DFT results

1. free-standing (101) slab of polar orthorhombic (Pca21) HfO$_2$ with 8 cation layers, polar c axis, 1 O replaced with F (2 F per O) on each face of a 36 Å² surface cell: r²SCAN+rVV10 (remark: not checked against measurements; it may have no barrier to the lower form; only metastable) change from the bulk in the spacing between cation layers 7 and 8 (counted from the polarization's positive face) -7.8 %
2. amorphous In-Zn oxide (In:Zn = 1:3), O atom (bonded to 2 In and 1 Zn; 3.86 Å from the defect) at interstitial H (charge -1; as a hydroxyl; nearest metals Zn at 2.4 Å, Zn at 2.4 Å, In at 2.5 Å, In at 2.6 Å and Zn at 3.4 Å): r²SCAN (remark: not checked against measurements; a learned potential made the glass; it may ionize in a larger cell; metals trap two of the electrons, and in HSE06 such forms are almost never as stable as charge +1; without the cell's charged background, about 0.2 eV higher per unit of positive charge; with the core hole its sign may differ) initial-state O 1s binding-energy shift (relative to its element's mean in the defect-free film) -0.07 eV, initial-state O 1s binding-energy shift (relative to the same atom without the defect) 0.23 eV
3. the aqueous cleavage of the Si-N bond of Si(NH2)F2-N(SiH3)2 (a cluster model of silicon nitride) by OH⁻, 3 further explicit waters, etchant at 1 mol/L, associative path: ωB97M-V/SMD//B3LYP-D4 (remark: this method missed its lab check) electronic energy of the reactant complex relative to the separated reactants -31.0 kJ/mol, electronic energy of the first transition state relative to the separated reactants (Si-O forms and H transfer) -28.7 kJ/mol, electronic energy of the first intermediate relative to the separated reactants (adduct) -138.4 kJ/mol, electronic energy of the second transition state relative to the separated reactants (2 H transfers) -85.8 kJ/mol, electronic energy of the second intermediate relative to the separated reactants (adduct) -95.3 kJ/mol, electronic energy of the third transition state relative to the separated reactants (Si-O forms and H transfer) -71.4 kJ/mol
4. interstitial hydrogen in amorphous indium gallium zinc oxide (In:Ga:Zn = 3:2:1), sample #6, 174 atoms: DD-PBE0 (remark: a learned potential made the glass; not checked against measurements) transition level below conduction band (+1/-1, between each charge's most stable site, counting only the hydride at -1) -0.62 eV, transition level below conduction band (+1/-1, between each charge's most stable site) -0.33 eV
5. the reaction CHCHCHCHCHCHCHCH* + O* → CHCHCHCHCHCHCCH* + OH* on Cu(111): rev-vdW-DF2 (remark: this method missed its lab check) activation barrier from the separately adsorbed reactants 1.17 eV
6. the gas-phase ion-pair formation e⁻ + MoOF4 → MoOF3⁺ + F⁻ + e⁻: r²SCAN-D4//ωB97X-D3(BJ) (remark: not checked against measurements) thermochemical threshold energy at 0 K 10.30 eV
7. bare Si(001) slab with the (2×1) reconstruction, band of the antisymmetric P-H stretch of PH2 bonded to Ge (one mode per cell) at the reacting site after the step PH3(g) → PH2* + H* (at the two atoms of one dimer (bare Ge and bare Ge)), cell covering 2.4 square nanometres: GGA-PBEsol (remark: not checked against measurements; the product may have lower forms) infrared intensity (per cell, field normal to the surface) 2.2 km/mol
8. gas-phase reaction GeH3(NEt2) → GeH2(NEt2) + H: a collision-limit estimate on ωB97M-V//PBE0-D3(BJ) (remark: not checked against measurements) log10 of an upper bound on the high-pressure rate constant in s⁻¹ (200 °C) -19.5, log10 of an upper bound on the high-pressure rate constant in s⁻¹ (300 °C) -13.2, log10 of an upper bound on the high-pressure rate constant in s⁻¹ (400 °C) -8.7